formula & space group & functional & remark & ΔH$_f$ [eV atom⁻¹] \\
\hline
orthorhombic KNaS & No. 62 & rev-vdW-DF2 & doubtful: it includes the strain energy of another functional's geometry & -0.95 \\